Calculated properties

Mg4BeS4Te in No. 160; PET-OMAD-S (machine-learned potential); elastic constant C44 10.59 GPa; ν_H 0.376; aggregate compressional wave velocity V_P 5.218 km/s; v_t (polycrystal) 2.326 km/s; Debye temperature from elastic constants 276.3 K
CuIr3Y2 in No. 166; MACE-MPA-0 (machine-learned potential); elastic constant C44 42.90 GPa; ν_H 0.353; aggregate compressional wave velocity V_P 4.324 km/s; v_t (polycrystal) 2.061 km/s; Debye temperature from elastic constants 264.1 K
InAl2P3 in I-4m2; PET-OMAD-S (machine-learned potential); elastic constant C44 46.66 GPa; ν_H 0.296; Vickers hardness predicted by an empirical model 5.458 GPa; aggregate compressional wave velocity V_P 6.152 km/s; v_t (polycrystal) 3.312 km/s; Debye temperature from elastic constants 393.0 K
Zr2MgSi in No. 123; PET-MAD-S 1.6 (machine-learned potential); elastic constant C44 71.93 GPa; ν_H 0.296; aggregate compressional wave velocity V_P 5.382 km/s; v_t (polycrystal) 2.894 km/s; Debye temperature from elastic constants 360.1 K
Pb7S2SeTe4 in No. 160; PET-MAD-S 1.6 (machine-learned potential); elastic constant C44 37.38 GPa; ν_H 0.281; aggregate compressional wave velocity V_P 3.084 km/s; v_t (polycrystal) 1.702 km/s; Debye temperature from elastic constants 178.3 K
Hg4SSe3 in P-4m2; DFT (PBEsol); elastic constant C44 21.89 GPa; ν_H 0.376; aggregate compressional wave velocity V_P 3.032 km/s; v_t (polycrystal) 1.353 km/s; Debye temperature from elastic constants 149.4 K
Ga3PAsSb in No. 156; PET-MAD-S 1.6 (machine-learned potential); elastic constant C44 35.14 GPa; ν_H 0.243; Vickers hardness predicted by an empirical model 5.802 GPa; aggregate compressional wave velocity V_P 4.726 km/s; v_t (polycrystal) 2.755 km/s; Debye temperature from elastic constants 315.9 K
NiPdZn2 in No. 123; hybrid DFT (HSE06); elastic constant C44 99.62 GPa; ν_H 0.293; aggregate compressional wave velocity V_P 5.092 km/s; v_t (polycrystal) 2.756 km/s; Debye temperature from elastic constants 388.8 K
RhCo3Zn4 in P4/mmm; PET-OMat-S (machine-learned potential); elastic constant C44 109.9 GPa; ν_H 0.338; aggregate compressional wave velocity V_P 5.021 km/s; v_t (polycrystal) 2.486 km/s; Debye temperature from elastic constants 357.8 K
AgSc3Y2Se8 in No. 160; MACE-MPA-0 (machine-learned potential); elastic constant C44 8.82 GPa; ν_H 0.402; aggregate compressional wave velocity V_P 3.798 km/s; v_t (polycrystal) 1.541 km/s; Debye temperature from elastic constants 172.3 K
GaZnHf2 in No. 123; PET-MAD-S 1.6 (machine-learned potential); elastic constant C44 85.91 GPa; ν_H 0.287; aggregate compressional wave velocity V_P 3.971 km/s; v_t (polycrystal) 2.170 km/s; Debye temperature from elastic constants 275.6 K
Pb2SrTe3 in No. 164; PET-MAD-S 1.6 (machine-learned potential); elastic constant C44 34.50 GPa; ν_H 0.264; aggregate compressional wave velocity V_P 3.138 km/s; v_t (polycrystal) 1.778 km/s; Debye temperature from elastic constants 178.5 K